crystal & symmetry & case & functional & remark & result \\
\hline
gallium phosphide (GaP) & - & Ga-site Co, q = -1, 3 unpaired spins & HSE06 hybrid DFT & its small supercell probably lowers the symmetry & on-site spring constant k_min of cobalt in the most compliant direction 10.0 eV/Å²; on-site force constant of Co along the intermediate principal axis 10.4 eV/Å²; maximum principal value of the onsite force-constant tensor Φ_ii of the cobalt atom 10.4 eV/Å² \\
aqueous conversion of [In(HPO4)(H2O)5]⁺ (octahedral, singlet, ligand bound by 1 phosphoryl O, protonated at phosphoryl O) to [In(HPO4)(H2O)6]⁺ (capped trigonal prismatic, singlet, ligand bound by 1 phosphoryl O, protonated at phosphoryl O) & - & balanced by liquid water; ligand, in any protonation state: phosphate & ωB97M-V/SMD//B3LYP-D4 with 12 explicit outer waters and a learned potential's vibrations & not checked against measurements; unsure by about 10 kJ/mol & change in standard Gibbs free energy at 25 °C 17.0 kJ/mol \\
calcium cobalt silicide (CaCo2Si2) & I4/mmm, tetragonal & single-crystalline, (001) top surface, in-plane current with I ⟂ [100], specularity parameter p = 0 at all surfaces & r2SCAN + a Boltzmann size-effect model & not checked against measurements; its bulk resistivity comes from a calculation that missed its lab check & square-wire resistivity at 295 K and 5 nm linewidth 59.2 μΩ cm; square-wire resistivity at 295 K and 10 nm linewidth 36.2 μΩ cm; square-wire resistivity at 295 K and 20 nm linewidth 24.6 μΩ cm \\
gaseous NbH4⁻ & - & triplet, anion of: niobium tetrahydride & ωB97X-D3(BJ) & - & E_ZPE 0.538 eV; smallest harmonic wavenumber 483 cm-1; highest ν_harm 1632 cm-1 \\
CF2 adsorbed on fluorinated anatase TiO2(101), with 5.2 terminal F and 5.2 bridging F per nm² & - & coverage 0.86 per nm², intact & ωB97M-V//r2SCAN+rVV10 & not checked against measurements; at best metastable, as a reacted form is lower in r2SCAN+rVV10 & adsorbate binding energy E_b (more negative = stronger binding) -0.13 eV \\
Si-terminated Mo5Si3(110) with an adlayer of CH3C & - & periodic surface cell of 1.01 square nanometres & rev-vdW-DF2 & at best metastable in rev-vdW-DF2; a forced packing, past saturation & Φ(θ = 10.9 nm⁻²) 3.57 eV; mean Bader partial charge summed over each adsorbate, at 10.9 adsorbates per square nanometer -1.39 e; Φ(θ = 11.9 nm⁻²) 3.50 eV; mean Bader partial charge summed over each adsorbate, at 11.9 adsorbates per square nanometer -1.38 e \\
the gas-phase dissociation CrOF3 → CrF3 + O & - & - & ωB97M-V//ωB97X-D3(BJ) & not checked against measurements; unsure, as CCSD(T) disagrees & bond cleavage energy at 0 K 3.41 eV \\
SnF4 (001) surface & - & ligand transfer F* + SiHCl(CH3)2 → Cl* + SiHF(CH3)2, which hands Cl to a top Sn atom (originally bonded to 6 F), in-plane supercell area: 1.65 nm2 & rev-vdW-DF2//r2SCAN+rVV10 & not checked against measurements & adsorption energy of the reactant in the initial state, negative when bound -0.62 eV; reaction energy at infinite separation of both reactants and products -0.69 eV; energy of reaction from the isolated reactants to the adsorbed products, without desorption -1.10 eV; desorption energy of the gaseous reaction product 0.40 eV \\
hydroxyl-covered monoclinic HfO2(001) with a bridging OH density of 7.6 × 10¹⁴ cm⁻² & - & C atom (in C9H24HfN3; bonded to 3 H and N; one of 3 alike) of the adsorbed product of the step O-H* + Hf(NEtMe)4 → O-Hf(NEtMe)3* + HNEtMe, adsorbate coverage of 0.95 per nm² & r2SCAN+rVV10 & the product may have lower forms & shortest C-H bond distance 1.09 Å; max. C-H bond distance 1.10 Å; C–N bond length 1.47 Å; z − z(top heavy atom of the adsorbate-free surface) 1.6 Å \\
gaseous Y(SiH3)Cl2 & - & name: dichloro(silyl)yttrium & ωB97M-V//ωB97X-D3(BJ) & - & energy of the optimised cation relative to the vertically ionised molecule -0.77 eV; anion relaxation energy (E_relaxed − E_neutral geometry) -0.13 eV \\
amorphous Ga2O3 & - & O atom (bonded to 3 Ga; 3.82 Å from the defect) at interstitial H (charge +1; as a hydroxyl; nearest metals Ga at 2.5 Å, Ga at 2.6 Å, Ga at 2.9 Å, Ga at 3.0 Å and Ga at 3.3 Å) & r2SCAN meta-GGA & not checked against measurements; a learned potential made the glass; without the cell's charged background, about 0.2 eV higher per unit of positive charge; with the core hole its sign may differ & O 1s BE shift (initial state only) vs. mean O BE of the defect-free film -0.07 eV; O 1s binding energy shift in the initial-state approximation, relative to the same atom without the defect 0.04 eV \\
Ga-doped m-Hf0.5Zr0.5O2 (P21/c), 6.25 cat% Ga, with 1.56% compensating O vacancies & - & coherent with the (001) plane of the polar phase at -3% biaxial strain, in its own most stable orientation, one SQS supercell (Hf15Zr15Ga2O63) & r2SCAN+rVV10 & - & mean Z* of Ga 3.49 e; mean Z* of Hf 5.15 e; mean Z* of Zr 5.25 e; mean Z* of O -2.59 e \\
gaseous ZrF4(C2H4)⁻ & - & doublet, anion of: (ethylene)tetrafluorozirconium & ωB97X-D3(BJ) & - & shortest centre–ligand Zr–F bond distance 1.972 Å; center-to-ligand d_max(Zr–F) 1.990 Å; Zr–C distance (center to ligand) 2.439 Å; smallest C2H4-Zr-F angle 84 degrees; largest C2H4-Zr-F angle 123 degrees; F-Zr-F bond angle (min.) 93 ° \\
Si(100)-(2×1), with one Cl on each dimer atom & - & etch step (*Si)2(*SiCl)SiCl + HCl(g) → (*Si)2SiCl2 + *SiHCl (HCl breaking the Si-Si dimer bond; biaxially strained by +2%), 1.23 nm² cell & HSE06-D3(BJ)//r2SCAN+rVV10 with a ωB97M-V cluster correction & not checked against measurements & energy of adsorption before reaction (negative = favourable) -0.14 eV; product energy relative to the separated reactants -0.43 eV \\
layered hexagonal (held flat) GaN with Gd on 16.7% of the cation sites & - & clamped to the wurtzite phase's (0001) plane at +1% biaxial strain, one quasi-random Ga40Gd8N48 cell & r2SCAN+rVV10 & not checked against measurements & energy difference from the wurtzite film, E − E_film(wurtzite) 417.0 meV per formula unit \\
bare (0001) face of alpha-phase Al2O3 & - & etch step NF3(g) → F (on 1 Al) + NF2 (on 1 O) (NF3 breaking its N-F bond), in-plane supercell area: 1.37 nm2 & transition-state theory on rev-vdW-DF2//r2SCAN+rVV10 & not checked against measurements; a lower path may exist & log10 of the reaction rate per free site (s⁻¹) from the gas at 1 Torr and 25 °C 3.9; log10 of the reaction rate per free site (s⁻¹) from the gas at 1 Torr and 250 °C 3.2; log10 of the reaction rate per free site (s⁻¹) from the gas at 1 Torr and 600 °C 3.0; log10 k (k in s⁻¹) at 25 °C, starting from the adsorbed state 8.5; log10 k (k in s⁻¹) at 250 °C, starting from the adsorbed state 10.6; log10 k (k in s⁻¹) at 600 °C, starting from the adsorbed state 11.7 \\